Calculated properties

Calculations on Zr6RuIr5 (space group P2/m) with r2SCAN yield a maximum ρλ over the transport axes of 17.4 ×10⁻¹⁶ Ω m².

With r2SCAN, we obtain for Ca7Mg3 (space group C2/m) a maximum ρλ over the transport axes of 21.4 ×10⁻¹⁶ Ω m².